First-principles data

H_O in a-InGaZnO₄ (cooling rate 270 K/ps), local environment 2 In + 1 Ga, mean of 4 sites, E_F at the CB minimum, energy references ½O₂ and ½H₂ by HSE06 (remark: a learned potential made the glass; not checked against measurements; some of its traps are shallow in r2SCAN, and may ionise in a larger cell) -> formation energy in charge state -1 3.83 eV